Calculated properties

Formula  Space group  System  Method  Result
Ca2TiSnO6  R3, no. 146  -  r2SCAN  density 4.77 g/cm³; energy above competing phases 31 meV/atom; cohesive energy 5.86 eV/atom
Sn2Sb2Te5  P-3m1, no. 164  start: r²SCAN  G₀W₀@r²SCAN  least direct gap by G0W0 from r2SCAN 0.48 eV; excess of the least direct gap over the band gap by G0W0 from r2SCAN 0.00 eV
La2Th  I4/mmm, no. 139  -  r2SCAN  density 7.99 g/cm³; cohesive energy 4.61 eV/atom; states at Fermi level 0.98 per eV per atom
HfCo2Si2  I4/mmm  -  r2SCAN  phonon-limited resistivity at 300 K 12.5 μΩ cm
Y3RhCu  R3, no. 146  -  r2SCAN  magnetic moment 0.00 μB per atom
AuSbS2  P21, no. 4  -  r²SCAN+rVV10  computed least direct gap 1.35 eV
InSnSeCl  Pmn21, no. 31  -  vdW-DF3-opt2  density 5.22 g/cm³; energy above competing phases 0 meV/atom
KTa4O9F3  P213, no. 198  -  PBEsol  formation energy -2.96 eV per atom
BaOs2B2  I4/mmm, no. 139  wavelength: 633, thickness: 10  PBEsol  yellowness b* 0.00; chroma C* 1; share of sunlight that a flat surface absorbs 60 %; transmittance of daylight through a film 10 nm thick 41 %; width of the hyperbolic range of photon energy 0.68 eV; contrast of the reflectance between polarisations at 633 nm 8 points
alpha-Na3PO4  -  -  r2SCAN  electronic permittivity 2.26; lowest optical vibration -97 cm⁻¹; highest vibration at Γ, with the longitudinal shift 1100 cm⁻¹
BaPdSb2  Cmcm, no. 63  -  PBEsol  logarithmic mean energy of the phonons that couple 8.9 meV; product of λ and the phonons' mean square energy 42 meV²
BeP2N4  Fd-3m, no. 227  temperature: 300, bands: hse06, carriers: electrons, doping: 19  derived from HSE06 and from r²SCAN's bands fitted to HSE06's (with spin-orbit coupling)  computed band gap with spin-orbit coupling 5.14 eV